Simulation summary

## Ga3AlPSb3, (11-20) film, about 8 Å thick (on the ordered crystal's own axes)
DFT-r2SCAN results
calculated band gap E_g: 1.2 eV

## D019 WIr3 (P63/mmc)
DFT-r2SCAN results
average DOS within approximately ±0.4 eV of the Fermi level: 0.550 states/eV per atom
Voigt–Reuss–Hill shear modulus: 212.2 GPa
Hill-averaged Young's modulus: 537.0 GPa
elastic constant C11: 678.2 GPa
elastic constant C12: 218.6 GPa
elastic constant C13: 228.5 GPa

## LaLu3O4Bi4S8 (I4mm, No. 107)
r²SCAN+D3(BJ) results
formation energy: -2.0 eV per atom

## Lu2MoO6(101) (I-42m, No. 121), 7.7 Å thick
HISS results
ionization potential: 8.2 eV

## BaPdO3(10-10) (P63mc, No. 186), 14.7 Å thick
HISS results
calculated band gap E_g: 4.1 eV

## In3Ga2As2Sb3 (Imm2), neutral As vacancy (next to 4 Ga), 30-atom cell, from the pure elements
r²SCAN+SOC results
remark: doubtful: it includes the strain energy of another functional's geometry
energy of formation: 2.8 eV

## In3Ga3As5Sb (Pmm2)
HISS results
calculated largest gap near E_F: 0.729 eV
calculated energy gap between occupied and unoccupied states: 0.729 eV

## NbWCrN3 (Cm, No. 8)
DFT-HSE06 results
average DOS within approximately ±0.4 eV of the Fermi level: 0.040 states/eV per atom
largest local magnetic moment (spin contribution): 2.947 Bohr magnetons

## Ag2TcBr6, Zn(Ag) defect in a sheet, substituted fraction x = 1/8
r²SCAN+D3(BJ) results
average DOS within approximately ±0.4 eV of the Fermi level: 0.816 states/eV per atom

## La2O3-type U2N3(10-11), 8.3 Å thick
DFT-PBEsol results
⟨d_NN⟩: 2.168 Å
vertical distance between the film's topmost and bottommost nuclei: 7.429 Å
closest atom–atom distance: 2.070 Å

## Nb14WZn (P4/mmm, No. 123), V(Nb)⁰ defect (site 3 of 5), calculated in a cell of 32 atoms
DFT-HSE06 results
average DOS within approximately ±0.4 eV of the Fermi level: 0.838 states/eV per atom

## In3AlSb4 (Cm, No. 8), Bi(Sb) defect (site 6 of 8), substituted fraction x = 1/16
PET-MAD-S 1.6 (machine-learned potential) results
energy of substitution: 0.4 eV

## In4SeS3 (P1)
DFT (LDA) results
remark: doubtful: it includes the strain energy of another functional's geometry
ΔE_mix vs. C2/m InSe and C2/m InS: 5.970 meV per atom

## NbPtSi(001) (Pnma, No. 62), 14.7 Å thick
DFT-PBEsol results
workfunction: 4.5 eV

## Sr2In3Bi2 (C2/m, No. 12)
DFT-r2SCAN results
average DOS within approximately ±0.2 eV of the Fermi level: 0.426 states/eV per atom

## Pd5Au2Cu (I4/mmm, No. 139), Cu(Au)⁰ defect, calculated in a cell of 32 atoms
DFT-HSE06 results
average DOS within approximately ±0.4 eV of the Fermi level: 0.535 states/eV per atom

## Sc2ZrO (P63/mmc), (10-10) surface, 13.6 Å film
SevenNet-l3i5 (machine-learned potential) results
surface formation energy: 0.5 J m⁻²

## GaAl3P2As2 (Cmm2, No. 35), Ge(Ga) defect, substituted fraction x = 1/4
DFT-HSE06 results
remark: doubtful: it includes the strain energy of another functional's geometry
energy of substitution: 1.9 eV

## As2Se3 (C2/m, No. 12), Ru(As) defect (6-fold site), substituted fraction x = 1/12
TM results
remark: doubtful: the moment doesn't fit the electron count, so bands are partly filled on this k-mesh
net spin magnetisation per cell: 0.733 Bohr magnetons
largest local magnetic moment (spin contribution): 0.358 Bohr magnetons

## LaPdSb2, slab model of the (100) surface, ~9 Å thick, outermost Sb replaced by As
DFT-PBEsol results
⟨d_NN⟩: 2.743 Å
height difference Δz between the highest and lowest atoms: 6.782 Å
distance from a substituted site to the nearest host atom in the film: 2.430 Å

## CdYCu (P-62m, No. 189)
LAK results
average DOS within approximately ±0.4 eV of the Fermi level: 0.662 states/eV per atom

## InGa5TeSe5, neutral Ga vacancy (site 4 of 5) in a sheet, 36-atom cell
HISS results
calculated largest gap near E_F: 1.982 eV
net spin magnetisation per cell: 1 Bohr magnetons
largest local magnetic moment (spin contribution): 0.361 Bohr magnetons

## CuIn (C2/m, No. 12), Hg(In) defect (next to 6 Cu and 6 In), substituted fraction x = 1/15
PET-OMAD-S (machine-learned potential) results
energy of substitution: -0.1 eV

## K2Cr2O7 (C2/c, No. 15), S(Cr) defect, substituted fraction x = 1/8
DFT-HSE06 results
a: 13.20 Å
unit-cell edge length b: 7.498 Å
c-axis length: 7.487 Å
average of the 4 shortest interatomic distances from the doping site: 1.483 Å
atomic volume change ΔΩ/Ω_0: -0.773 %